compound & space group & case & method & remark & E$_f$ [eV] \\
\hline
trigonal Cs$_3$P$_2$Cl$_9$ & No. 164 & neutral cesium vacancy defect (v$_{Cs}$) (site 2 of 2), 28-atom supercell, referenced to the pure elements & r2SCAN+rVV10 & doubtful: it includes the strain energy of another functional's geometry & 4.96 \\
monoclinic GeSi$_5$N$_8$ & No. 6 & neutral silicon vacancy defect (v$_{Si}$) (site 3 of 5), 28-atom supercell, referenced to the pure elements & DFT (r2SCAN) & doubtful: it includes the strain energy of another functional's geometry & 11.73 \\
rhombohedral Zr$_4$CN$_3$ & No. 166 & neutral carbon vacancy defect (v$_{C}$), 32-atom supercell, referenced to the pure elements & DFT (PBEsol) & doubtful: it includes the strain energy of another functional's geometry & 1.70 \\
InGa4AlSb6 & R3 & neutral Cu interstitial, 24-atom cell, from the pure elements & DFT (PBEsol) & doubtful & 1.26 \\
zinc-blende AlP & - & neutral aluminum vacancy defect (v$_{Al}$), supercell size: 54 atoms, chemical potential limit: P-rich & DFT (PBE) & doubtful & 3.68 \\
CuPt-ordered Ga$_2$AsSb & No. 160 & neutral arsenic vacancy defect (v$_{As}$), 28-atom supercell, referenced to the pure elements & DFT (PBE) & - & 2.49 \\
monoclinic HfO2 & P21/c & neutral Hf interstitial, 24-atom cell, Hf-rich & DFT (r2SCAN) & doubtful: it includes the strain energy of another functional's geometry & 5.65 \\
rhombohedral InGaO$_3$ & No. 155 & neutral hydrogen interstitial defect (H$_{i}$), 40-atom supercell, referenced to the pure elements & SevenNet-0 (machine-learned potential) & - & 0.40 \\